First-principles data

[r2SCAN+U] Co2As2O7 (P1, No. 1): magnetic moment per atom = 0.0 μ_B/atom
[r2SCAN] Ti3NbIn2N2 (P3m1): magnetic moment per atom = 0.0 μ_B/atom
[r2SCAN+rVV10] Ca3ScTe4 (Cmmm, No. 65): magnetic moment per atom = 0.0 μ_B/atom
[r2SCAN+U] Cu2NiAsO6 (C2/c, No. 15): magnetic moment per atom = 0.0 μ_B/atom
[r2SCAN] Sc3Zr (P6_3/mmc, No. 194): magnetic moment per atom = 0.4 μ_B/atom
[r2SCAN] CoIr6Pt (C2/m, No. 12): magnetic moment per atom = 0.3 μ_B/atom
[r2SCAN] Zr2CuZn3 (Pmm2, No. 25): magnetic moment per atom = 0.1 μ_B/atom
[r2SCAN+rVV10] AgV2S4 (P3m1, No. 156): magnetic moment per atom = 0.0 μ_B/atom
[r2SCAN] Sc2HfAl3 (Imma): magnetic moment per atom = 0.1 μ_B/atom
[r2SCAN+U] NaV4O8 (Cm, No. 8): magnetic moment per atom = 0.4 μ_B/atom
[r2SCAN+U] Rb3Cu2NiF9 (C2, No. 5): magnetic moment per atom = 0.0 μ_B/atom
[r2SCAN] Zr5CoZn4 (P4/mmm, No. 123): magnetic moment per atom = 0.1 μ_B/atom
[r2SCAN+rVV10] RbSrPuBr6 (P-31c, No. 163): magnetic moment per atom = 0.6 μ_B/atom
[r2SCAN] Ti4NiAg (P4/mmm): magnetic moment per atom = 0.0 μ_B/atom
[r2SCAN+U+rVV10] Na2BaMnCl8 (P2/m, No. 10): magnetic moment per atom = 0.0 μ_B/atom
[r2SCAN] Ba8Sr2Ca (C2/m, No. 12): magnetic moment per atom = 0.0 μ_B/atom